{"formula": "AuAsS", "sg": "Cm", "xc": "MS2", "calculated band gap [eV]": 0.00}
{"formula": "BaO (barium oxide)", "sg": "P42/mnm", "xc": "GLLB-SC", "calculated band gap [eV]": 4.51, "lab value": "BaO (Fm-3m): band gap 3.8 eV"}
{"formula": "LaYAuPd", "sg": "F-43m", "xc": "OFR2", "calculated band gap [eV]": 0.00}
{"formula": "GaAl2Sb3", "sg": "I-4m2", "case": "at 1.5 GPa", "xc": "PBEsol+D3", "calculated band gap [eV]": 0.89}
{"formula": "HfAlSi", "sg": "P3212", "xc": "rSCAN", "calculated band gap [eV]": 0.00}
{"formula": "Sr2GeO4", "sg": "I4/mmm", "case": "+1.5% biaxial strain in the (001) plane", "xc": "LDA", "calculated band gap [eV]": 2.61}
{"formula": "Zr2W3N5", "sg": "P-6m2", "xc": "optB88-vdW", "calculated band gap [eV]": 0.00}
{"formula": "ZrCu3S4", "sg": "P-43m", "xc": "LDA", "calculated band gap [eV]": 0.00}